Formula & System & Functional & Remark & Result \\
\hline
a-InGaZnO (In:Ga:Zn = 2:1:3) & Zn atom (bonded to 4 O; 3.28 Å from the defect) at an O vacancy holding one H (charge +1; as H on metal; the missing O was bonded to 3 In and 1 Zn; nearest metals In at 2.0 Å, Zn at 2.3 Å, In at 2.4 Å, In at 2.5 Å and Zn at 2.8 Å) & LAK on r²SCAN geometries & such values missed their lab check; a learned potential made the glass; the sign means little, as η is near 1 & quadrupole coupling C_Q of ⁶⁷Zn 24.3 MHz \\
gallium zinc oxide (amorphous, 1 Ga per 2 Zn) & Zn atom (bonded to 4 O at 1.92 to 2.12 Å), undefected host, quenched structure no. 6 & r2SCAN & such values missed their lab check; a learned potential made the glass & quadrupole coupling C_Q of ⁶⁷Zn 27.2 MHz; field-gradient asymmetry η 0.41 \\
amorphous In-Zn oxide (In:Zn = 1:3) & Zn atom (bonded to 4 O; 2.75 Å from the defect) at an O vacancy holding one H (charge -1; as H on metal; the missing O was bonded to 3 In and 1 Zn; nearest metals In at 1.6 Å, In at 2.0 Å, Zn at 2.3 Å, In at 2.7 Å and In at 3.6 Å) & r2SCAN & such values missed their lab check; a learned potential made the glass; it may ionize in a larger cell; metals trap two of the electrons, and in HSE06 such forms are almost never as stable as charge +1 & quadrupole coupling C_Q of ⁶⁷Zn 31.9 MHz; field-gradient asymmetry η 0.27 \\
gallium zinc oxide (amorphous, 1 Ga per 5 Zn) & Zn atom (bonded to 4 O at 1.93 to 2.14 Å), undefected host, quenched structure no. 5 & HSE06 on r²SCAN geometries & such values missed their lab check; a learned potential made the glass & quadrupole coupling C_Q of ⁶⁷Zn 22.0 MHz \\
a-InGaZnO (In:Ga:Zn = 1:3:6) & Zn atom (bonded to 4 O; 3.65 Å from the defect) at interstitial H (charge +1; as a hydroxyl; nearest metals Ga at 2.4 Å, Ga at 2.5 Å, Zn at 2.6 Å, Zn at 2.7 Å and Ga at 2.9 Å) & LAK on r²SCAN geometries & such values missed their lab check; a learned potential made the glass & quadrupole coupling C_Q of ⁶⁷Zn 24.4 MHz \\